DFT results

* rhombohedral BiAlO3 (R3c): TM computed band gap E<sub>g</sub> 2.75 eV
* VSeBr (P2<sub>1</sub>/m), P = 6 GPa: revTPSS computed band gap E<sub>g</sub> 0.20 eV